gaseous SiCl; PBE0-D3(BJ); electric dipole moment 0.78 D; HOMO level -5.21 eV; calculated ε_LUMO − ε_HOMO 2.14 eV; zero-point energy (ZPE) 3.2 kJ/mol; molar entropy under standard conditions of pressure, 298 K 238 J/(mol K); wavenumber of the strongest IR-active mode in the harmonic approximation 528 cm^-1
gaseous Ti(CH3O)F3; ωB97X-D3(BJ); dipole moment μ 3.62 D